Computed values

Compound, Space group, Case, Theory, EA [eV], experimental value
kotoite-type cadmium orthoborate, -, "(010) surface plane, terminated by O over B, 2 O and 3 Cd, from the bulk band edges", r²SCAN, 5.87, -
Ba5Se4S, Immm, "(105) surface, ending in Ba5Se4S over Ba5Se4S, from the bulk band edges", r2SCAN+rVV10, 2.30, -
orthorhombic-I ZrO2, Pbca, "(001) surface, ending in O over O and Zr, from the bulk band edges", r²SCAN, 3.82, ZrO2 (phase not stated): electron affinity 2.07 eV
Hf7TiO16, P-1, "(01-1) surface plane, terminated by 2 O over 2 O and HfTiO2, from the bulk band edges", HSE, 2.69, -
Ca6NbO8, Fm-3m, "(100) surface plane, terminated by Ca2NbO4 over O, from the bulk band edges", HSE, 1.66, -
Ba2LaBiO6, C2/m, "(100) surface, ending in O over 2 Ba, from the bulk band edges", HSE, 1.61, -
barium titanate, P63/mmc, "(10-11) surface plane, terminated by O (out of BaO3) over Ba, from the bulk band edges", HSE, 2.39, BaTiO3 (P4mm): electron affinity 3.82 eV
TlYTe2, R-3m, "(01-12) surface plane, terminated by Te over TlY, from the bulk band edges", r2SCAN+rVV10, 4.11, -